a (111) superlattice of perovskite BaTiO3 and CaTiO3 (1 and 1 cation planes in turn, stress-free, space group R3, pseudocubic axes a ≤ b ≤ c) was studied in LDA (remark: not checked against measurements; the cell is polar, so this may be a frozen ferroelectric's response), where its polarization estimated from nominal ionic charges equals 29.4 μC cm⁻².